First-principles data

Calculations on ScY3O6 [Ia-3] (pair: Sc Y) with PET-MAD, in a cluster expansion on structures that the potential relaxed and DFT didn't yield an ordering energy ΔE_ord (CE trained on ML potential energies) of 2 meV atom⁻¹. Calculations on Ni3Hf [Pm-3m] with DFT-r2SCAN yield a bulk elastic modulus of 198 GPa. With DFT-r2SCAN, we obtain for Cu4Ru2Si [Cm] a formation enthalpy of -0.1 eV per atom. With DFT-r2SCAN, we obtain for MoGaCuO5 [P21/c] a volume of 12 A^3/atom.